Computed values

| formula | symmetry | method | remark | formation energy [eV/atom] |
|---|---|---|---|---|
| LiSbO2 | P2_1/m | MS2 | doubtful: it includes the strain energy of another functional's geometry | -1.59 |
| Mn2Pd5Co | P3m1 | SevenNet-l3i5 (machine-learned potential) | - | 0.03 |